DFT (PBEsol) run on (100) MoCoNi2Si5 surface [Imm2, orthorhombic], 5.7 Å film finished: surface formation energy = 1.87 J m⁻²
DD-r2SCANH run on AuAgS4 [P2/c, monoclinic], neutral Ag on the Au site, 24-atom cell (remark: doubtful) finished: calculated widest DOS gap near the Fermi level EF = 0.430 eV
DFT (PBEsol) run on La4ZrSc3Bi2Sb2 [C2] (remark: doubtful: the cell and its end members may not have kept one structure) finished: mixing energy relative to La2Sc2BiSb and La2Zr2BiSb in the I4mm structure = 11.30 meV/atom
r2SCAN meta-GGA run on MoCuAl4 [P4/mmm], (101) surface, 6.7 Å film (remark: doubtful: the cells may differ in a second way, such as a distortion that only some of them made, so their differences needn't come from the stated change) finished: vacuum work function = 4.34 eV